## Ge dangling bond (backed by three Si) with added H near the interface of SiO2 on relaxed Si0.75Ge0.25(001), 0.6 Å from interface 2 on the Si0.75Ge0.25 side
HSE06 results
remark: one site in one model; shallow levels aren't counted; a lower structure may be missing
stable charge state across the Si0.75Ge0.25 band gap: 0.00 e

## Si–N bond cleavage by F⁻ in the silicon nitride cluster model Si(NHSiH3)(OH)2-NHSiH3 in aqueous solution, associative pathway, 3 additional explicit waters, etchant concentration 1 mol/L
r²SCAN-D4/SMD//B3LYP-D4 results
remark: this method missed its lab check
Gibbs free energy of association of the separated reactants into the reactant complex at 25 °C: 11.6 kJ mol⁻¹
ΔG_TS1 relative to the sum of the isolated reactants (Si–F bond making, T = 25 °C): 42.1 kJ mol⁻¹
ΔG for forming the first intermediate, an adduct, from the separate reactants at 25 °C: 25.3 kJ mol⁻¹
second-intermediate free energy referenced to the free reactants (adduct, 25 °C): 46.9 kJ mol⁻¹
ΔG‡ for Si-N cleavage with H transfer via TS3 measured from the separated reactants at 25 °C: 50.5 kJ mol⁻¹
Gibbs free energy of the product complex relative to the separated reactants at 25 °C: -6.1 kJ mol⁻¹

## (-111)-oriented monoclinic HfO2 after surface hydroxylation (2.3 × 10¹⁴ terminal and 2.3 × 10¹⁴ bridging OH groups/cm²), O atom (in C5MoO5; bonded to C, and to Hf of the surface; one of 2 alike) of the adsorbed product of the step Mo(CO)6 → Mo(CO)5* + CO, surface coverage 0.76 nm⁻²
r²SCAN+rVV10 results
remark: the product may have lower forms
bonded O–C distance: 1.16 angstrom
O–Hf bond length to the surface: 2.49 angstrom
height along the surface normal, measured from the adsorbate-free slab's topmost heavy atom: 0.6 angstrom

## gaseous WO2H, name: hydridodioxotungsten
binary-encounter-Bethe (BEB) theory on Hartree-Fock orbitals with an ωB97M-V threshold results
remark: not checked against measurements; Hartree-Fock's electronic state may differ from DFT's
total electron-impact ionization cross section at 70 eV: 6.96 Å²
total electron-impact ionization cross section at 100 eV: 7.06 Å²
total electron-impact ionization cross section at 200 eV: 5.99 Å²
total electron-impact ionization cross section at 500 eV: 3.72 Å²
total electron-impact ionization cross section at 1000 eV: 2.31 Å²

## gas-phase reaction SnCl2(NH2)2 → SnCl2(NH2) + NH2
a collision-limit estimate on r²SCAN-D4//PBE0-D3(BJ) results
remark: not checked against measurements
log10(k∞,max/s⁻¹) at 200 °C: -11.6
log10(k∞,max/s⁻¹) at 300 °C: -6.4
log10(k∞,max/s⁻¹) at 400 °C: -2.7

## bare Mo(110), reaction MoCl5 → MoCl4* + Cl* at a full inhibitor layer of ethanethiol (bound by EtSH → C2H5S* + ½ H2; 5.9 per nm²), 1.54 nm² cell, gas at 10 Pa
transition-state theory on optB88-vdW//r²SCAN+rVV10 results
remark: not checked against measurements; each molecule is taken to wait as the bound ion; from a constrained structure, not a true saddle; the adsorbed precursor is ionized, so this holds only at about one per cell; the inhibitors move aside, over an unknown barrier; the product can fall back, so it assumes a further step that takes 1 s; the top may be a constrained point on the way into the layer; with estimated vibrations
log10(net TOF / s⁻¹) at 250 °C, without competing reactions: -9.9
log10(net TOF / s⁻¹) at 400 °C, without competing reactions: -8.0
log10(net TOF / s⁻¹) at 550 °C, without competing reactions: -6.8

## gas-phase reaction ZrCl3(StBu) → ZrCl3(SH) + Me2C=CH2
transition-state theory on r²SCAN-D4//PBE0-D3(BJ) results
remark: not checked against measurements
log10 k∞ (s⁻¹) at 200 °C: -1.5
log10 k∞ (s⁻¹) at 300 °C: 1.3
log10 k∞ (s⁻¹) at 400 °C: 3.2

## zinc-blende BP (F-43m), interstitial N, charge +1
PBEsol results
remark: from a small supercell, whose images affect the defect strongly
on-site spring constant k_min of nitrogen in the most compliant direction: 4.1 eV/Å²
middle eigenvalue of the on-site force-constant matrix of N: 33.6 eV/Å²
on-site force constant of N along the stiffest direction: 45.7 eV/Å²

## interstitial Ga in amorphous Si2N2O, charge state +1, EF at midgap, averaged over the lowest-energy site of each cell
DD-PBE0 on r²SCAN geometries results
remark: not checked against measurements; a learned potential made the glass; the guest binds to a flaw of the glass in some cells
solution energy with a gas-phase Ga atom as reference: -1.79 eV

## aqueous SiH(SiH3)(OH)-SiH3 + H2O reaction assisted by H3PO4 (Si–Si cleavage in a cluster model of silicon), associative pathway, 3 additional explicit waters, etchant concentration 1 mol/L
r²SCAN-D4/SMD//B3LYP-D4 results
remark: this method missed its lab check
Gibbs free energy of association of the separated reactants into the reactant complex at 25 °C: 8.6 kJ mol⁻¹
ΔG at 25 °C from the separated reactants to the first transition state (Si–O bond formation with hydrogen transfer): 78.4 kJ mol⁻¹
ΔG of the adduct intermediate with respect to the separate reactants at 25 °C: 78.6 kJ mol⁻¹
Gibbs free energy of TS2 (Si–Si cleavage with 2 H transfers) relative to the separated reactants at 25 °C: 101.4 kJ mol⁻¹
Gibbs free energy of the product complex relative to the separated reactants at 25 °C: -63.6 kJ mol⁻¹

## melt-quenched amorphous InGaZnO4 (quench rate 3 K/ps), O atom (bonded to 1 In and 2 Ga; 3.10 Å from the defect) at an O vacancy holding one H (charge +1; as H on metal; the missing O was bonded to 3 In and 1 Zn; nearest metals Zn at 2.0 Å, In at 2.0 Å, In at 2.7 Å, In at 3.1 Å and Ga at 3.3 Å)
HSE06 on r²SCAN geometries results
remark: such values missed their lab check; a learned potential made the glass
oxygen-17 quadrupolar coupling C_Q: 4.42 MHz

## gaseous YCl2(OEt), name: dichloro(ethoxo)yttrium
ωB97X-D3(BJ) results
zero-point energy correction: 1.967 eV

## the reaction BHOC(CF3)(CHC(CF3)(O))* → BOC(CF3)(CHC(CF3)(O))* + H* on Ru(0001)
rev-vdW-DF2 results
remark: not checked against measurements
ΔE of reaction with adsorbates at infinite separation: 0.00 eV

## 4H-SiC (space group P6₃mc) in which N replaces 2.78% of the Si atoms (1.3×10²¹ cm⁻³), neutral dopant in a periodic supercell, quasi-cubic site with 4 C neighbors, undoped r2SCAN lattice parameters, Cs site symmetry, without SOC
HSE06 on r²SCAN geometries results
remark: not checked against measurements; another form is close in energy, and other methods may prefer it
conduction-band velocity normalised to the undoped value, after correction for supercell folding, at the energy to which one electron per dopant would fill the band: 0.89
conduction-band unfolding weight at the nominal Fermi energy for one electron per impurity: 77 %
N character of the conduction band at the Fermi level corresponding to one electron per dopant: 5.0 %
percentage contribution of the replaced atom to the undoped conduction band, at the level it would fill to if each dopant gave one electron: 1.9 %

## CH3C(CH)O* dissociation to CH3CCH* + O* on the TiN(100) surface exposing both N and Ti
harmonic transition-state theory on optB88-vdW//rev-vdW-DF2 results
remark: the same calculation in rev-vdW-DF2 missed its lab check on barriers
base-10 logarithm of the forward reaction rate constant in s⁻¹ at 200 °C: -1.2
base-10 logarithm of the forward reaction rate constant in s⁻¹ at 300 °C: 1.5
base-10 logarithm of the forward reaction rate constant in s⁻¹ at 400 °C: 3.5
log10 of the reverse rate coefficient in s⁻¹ per surface site at 300 °C, for unit coverages of the reacting species: 10.0

## zinc-blende GeSi (F-43m), interstitial Li, ordered model, charge +1
r²SCAN results
direction-independent on-site spring constant k of lithium: 3.6 eV/Å²